Calculated properties

- Cu5MnSe4 (Imma): DFT (r2SCAN) bulk modulus 73 GPa
- MgPt (P4/mmm): DFT (r2SCAN) bulk modulus 138 GPa
- Ti3Ta3C5 (Cm): DFT (r2SCAN) bulk modulus 244 GPa
- Y2MgCd3As2Se4 (Cm): r2SCAN+rVV10 bulk modulus 58 GPa
- NaCu4Sb (F-43m): DFT-PBEsol bulk modulus 99 GPa
- Sb3AsTe2 (P-3m1): r2SCAN+D4 bulk modulus 32 GPa
- Ba4Bi3 (I-43d): DFT-PBEsol bulk modulus 28 GPa
- Ta3NbN4 (P-6m2): DFT (r2SCAN) bulk modulus 354 GPa
- LiYHf5Zr10O30 (P1): DFT (r2SCAN) bulk modulus 184 GPa
- Gd7Cu16MnO32 (P2): r2SCAN+U bulk modulus 164 GPa
- CoGaSn (R-3m): DFT (r2SCAN) bulk modulus 117 GPa
- La3Ga2CrO9 (P2_12_12_1): DFT (r2SCAN) bulk modulus 182 GPa